Simulation summary

initially bare Mo(110), after adsorbing 1.2 H per nm², reaction 1/2 H2(g) → H(surface), 0.84 nm² cell; r2SCAN+rVV10 (remark: this method missed its lab check); mean reaction energy (from zero up to this coverage): -0.80 eV